{"compound": "Li2FeCoO4", "space_group": "R-3m", "system": "Cd substituting for Li, 1 in 8", "method": "PBEsol", "substitutional energy [eV]": 4.27}